Calculated properties

anatase TiO₂:Y,F (2 Y replacing Ti, 2 F replacing O, 8-formula-unit cell), lowest arrangement found, stress-free, space group P-1, the ideal anatase cell's axes a ≤ b by DFT-PBEsol (remark: not checked against measurements; the anatase cell is partly reconstructed) -> length of lattice vector a 3.660 Å, unit-cell dimension b 3.744 Å, unit cell parameter c 10.774 Å, formula unit volume Vfu 36.46 Å3, largest deviation of α, β or γ from 90° 8.9 °
unmodified iridium (111), ordered monolayer of the carboxylic acid C19H38O2 (R-COOH → RCOO* + ½ H2, R = octadecyl), 4.49 molecules per nm², 2 per cell by r2SCAN+rVV10 on rev-vdW-DF2 geometries (remark: this kind of calculation missed its lab check; such changes were mostly too negative) -> WF shift vs. uncoated substrate -2.01 eV
beta-trisilicon tetranitride (No. 176), zinc on the silicon site, net spin 1 μB at charge -1 and 0 μB at charge -2 by DFT (r2SCAN) (remark: such energies were too low in their lab check) -> classical (Franck-Condon) emission energy for radiative electron capture at charge -1 3.26 eV, vertical photoionisation energy for hole release from charge state -1 1.73 eV
gaseous C2HCl3, name: trichloroethylene by B2GP-PLYP-D3(BJ)//ωB97X-D3(BJ) (remark: not checked against measurements) -> VDE of the anion 2.80 eV
GaAs (F-43m) with Zn on 3.12% of the Ga sites (6.9×10²⁰ cm⁻³), periodic array of neutral dopants, at the undoped r2SCAN lattice, no spin-orbit coupling by TASK on r2SCAN geometries (remark: not checked against measurements) -> Fermi velocity relative to that of the undoped band, corrected for supercell zone folding 0.99, Fermi-surface spectral weight of the unfolded band 95 %, Zn character of the band at the Fermi surface 2.4 %, wavefunction weight of the undoped band on the replaced atom at kF 0.8 %
unimolecular decomposition of SnHF₂(g) to SnF₂(g) and H(g) by CCSD(T)//ωB97X-D3(BJ) (remark: not checked against measurements) -> bond dissociation energy (BDE) at 0 K 0.78 eV
HF adsorption complex on clean W(110), coverage 0.88 per nm², intact by r2SCAN+rVV10 (remark: at best metastable, as a reacted form is lower in r2SCAN+rVV10) -> min. d(F–W), adsorbate F to surface W 2.38 Å, largest Δd(F-H) on adsorption 0.036 Å
free-standing (100) film of 4 cation layers cut from body-centred tetragonal (P42/mnm) ZnO, indexed on a 5.5 × 5.5 × 3.3 Å cell, bare by HSE06 on r2SCAN+rVV10 geometries (remark: not checked against measurements) -> surface formation energy (mean of both faces) 0.67 J m-2, energy relative to bulk wurtzite (P63mc) 236.3 meV per cation, energy of the crystal that it was cut from relative to the bulk wurtzite (P63mc) phase 48.9 meV per cation, absolute vacuum-level difference between the two surfaces 0.01 eV